Computed values

amorphous In-Zn oxide (In:Zn = 1:1), O atom (neighbours Zn at 1.97 Å (which has 4 O), In at 2.07 Å (6 O), Zn at 2.08 Å (4 O), In at 2.31 Å (6 O)), defect-free, quenched sample 5, 1 eV broadening, energy scale calibrated to ZnO's measured peak; r²SCAN with a full core hole (remark: such values missed their lab check; a learned potential made the glass); O K-edge absorption threshold (taken at a cross-section of 0.25 Mb): 531.73 eV; centroid energy of the O K-edge absorption spectrum between 528 and 548 eV: 538.09 eV; energy of the 1st of 2 peaks in the oxygen K-edge X-ray absorption spectrum: 534.6 eV; absorption peak position E_peak at the O K edge (peak 2 of 2): 537.0 eV
cyclo[CH2CH2CH2CH2CH2]* → cyclo[CH2CH2CH2CH2CH]* + H* on Co/Si-terminated CoSi2(110); RPBE//rev-vdW-DF2 (remark: not checked against measurements); Δ_rE for separately adsorbed species: 0.46 eV
bare NiSi(010), in the setting Pnma, whose b is the shortest axis, surface Ni atom (bonded to 4 Si, and to O of the adsorbate; 0.1 Å above the adsorbate-free surface's top heavy atom) beside intact adsorbed Si(OEt)4, coverage 0.44 per nm²; PBEsol ΔSCF on r²SCAN+rVV10 geometries (remark: its lab check passed, but had no case like this; the thin slab distorts; the surface is metastable, as it has a lower form); Ni 2p3/2 binding energy shift relative to the substrate peak: -0.82 eV
reaction Mo(PhMe)2* → Mo(PhMe)* + PhMe* on Mo(110) precovered with 9.1 O per nm², lateral cell area: 1.75 nm²; optB88-vdW//rev-vdW-DF2 (remark: the same calculation in rev-vdW-DF2 missed its lab check on clean surfaces' barriers; includes a transfer of charge that depends on the cell, and is probably overstated; the barrier may be too high, as the path starts above the reactants' lowest state; the path may rise further; only an estimate, as no saddle converged); forward activation barrier from the adsorbed reactant: 1.89 eV
one additional Sn atom in an amorphous SiO2 network carrying one OH group per six Si atoms, charge state +1, averaged over the lowest-energy site in each cell; DFT-r2SCAN (remark: this method missed its lab check; the glass is a bond-switching model); nearest-neighbour distance from Sn: 2.40 Å
the gas-phase protolysis Al(CH3)2Cl + H2O2 → Al(CH3)(OOH)Cl + CH4; ωB97X-D3(BJ); activation entropy at 298 K and 1 bar relative to the separated reactants on the singlet surface: -162.2 J/(mol K); ZPE contribution to ΔH‡ relative to the separated reactants on the singlet surface: -3.7 kJ/mol
amorphous-phase Ga2O3, O atom (bonded to 3 Ga; 3.46 Å from the defect) (the higher in coupling of 2 such) at an O vacancy (charge +2; the missing O was bonded to 3 Ga; nearest metals Ga at 1.6 Å, Ga at 2.0 Å, Ga at 2.1 Å, Ga at 3.6 Å and Ga at 3.6 Å); HSE06 on r²SCAN geometries (remark: such values missed their lab check; a learned potential made the glass; includes a lasting rearrangement of the glass); electric quadrupole coupling constant C_Q of the O-17 nucleus: 6.64 MHz
polar orthorhombic (Pca21) ZrO2 with S on 3.12% of the anion sites, free of stress, Zr32O62S2 per cell, coherent 180° polarization switching through the tetragonal (t) phase; r²SCAN+rVV10 (remark: not checked against measurements; the tetragonal structure is distorted); switching barrier E_b: 80.3 meV per formula unit; energy of the switched state relative to the initial state, with the dopant sites unchanged: 0.0 meV per formula unit; ferroelectric polarization P_s along c, half of the total reversal 2P_s: 60.4 μC/cm2
diamond-cubic Ge (Fd-3m), P on Ge's site next to P on Ge's site, net spin 0 μB at charge +2 and 1 μB at charge +1; DD-r²SCAN + one-dimensional multiphonon theory with HSE06 coupling (remark: the pair isn't bound at some charges; from an extrapolated curve; such values missed their lab check badly, and real capture can be far faster); electron capture cross section by direct multiphonon emission at room temperature for the defect in charge state +2: 1.9e-14 cm²
a-InGaZnO (In:Ga:Zn = 10:1:1), O atom (bonded to 4 In at 2.13 to 2.46 Å), sample 7, generated by quenching, no defect introduced; HSE06 on r²SCAN geometries (remark: such values missed their lab check; a learned potential made the glass); electric quadrupole coupling constant C_Q of the O-17 nucleus: -4.05 MHz
W2C (P-31m), Y migration by the vacancy mechanism, on W's site, paired with a vacancy of W; PBEsol on r²SCAN geometries (remark: not checked against measurements; activation energies built on it missed their lab check); activation energy for migration in the [001] direction: 3.40 eV; upper bound on the barrier to 3D long-range migration, E_m: 3.47 eV; highest saddle-point energy for solute jumps, relative to the most stable solute–vacancy pair: 1.76 eV
ordered Hf0.5Zr0.5O2 (Pc), Sc(Hf)–W(Hf), polar orthorhombic phase, Hf and Zr in alternate (001) planes, charge 0, spin 1/2, about C1 symmetry, nucleus: Zr with 7 O at 2.03 to 2.27 Å, 3.41 Å from the atom with the most spin; DFT-HSE06 (remark: hardly checked against measurements for such a metal; the isotropic part is numerically unsure by about 3 MHz; the isotropic part lacks core polarization); smallest-magnitude principal value of the ⁹¹Zr hyperfine tensor: -6.56 MHz; intermediate-magnitude principal value of the ⁹¹Zr hyperfine tensor: -7.28 MHz; A(⁹¹Zr) principal value (largest in magnitude): -9.12 MHz
beta-Si3N4 (P63/m), Tc on Si's site, charge -2, spin 1/2, about C1 symmetry, nucleus: N with 2 Si at 1.64 Å and 1 Tc at 2.05 Å, 2.05 Å from the atom with the most spin; r²SCAN on HSE06 geometries (remark: in a test radical the isotropic part was over 25% off the all-electron value); isotropic ¹⁴N hfcc: 1.96 MHz; nitrogen-14 anisotropic hyperfine parameter (A∥ − a)/2: 2.65 MHz
the reaction Rh(acac)(cod)* → Rh(cyclo[CCH2CH2CHCHCH2CH2CH])(acac)* + H* on Rh(211), acac: acetylacetonate, cod: 1,5-cyclooctadiene; harmonic transition-state theory on RPBE//rev-vdW-DF2; base-10 logarithm of the forward reaction rate constant in s⁻¹ at 200 °C: 11.3; base-10 logarithm of the forward reaction rate constant in s⁻¹ at 300 °C: 11.7; base-10 logarithm of the forward reaction rate constant in s⁻¹ at 400 °C: 12.0; base-10 logarithm of the reactive sticking coefficient at 300 °C: -5.6
m-ZrO2, F(O)–Ti(Zr), ground-state configuration in each charge state; DD-r²SCAN (remark: the supercell may bias an open shell's anisotropy; not checked against measurements); lowest principal elastic dipole moment at charge 0 (positive sign: defect expands the lattice): -7.2 eV; median of the three elastic dipole tensor eigenvalues for the defect with charge 0 (positive when the crystal tends to expand): -4.7 eV; maximum eigenvalue of the elastic dipole tensor P_ij for q = 0 (positive = expansive): -1.7 eV
second transition state in the aqueous cleavage of the Si-C bond of SiF3-CH2OH (a cluster model of a low-k film, as made or after a plasma) by HF2⁻, 3 further explicit waters, etchant at 1 mol/L, associative path; at this point: Si-F forms and H transfer; ωB97M-V/SMD//B3LYP-D4; Si(central)–C(leaving) Wiberg index: 0.72; IAO charge on the central Si atom: 1.91 e; leaving-carbon IAO charge: -0.47 e; forming-bond Si–F Wiberg index: 0.15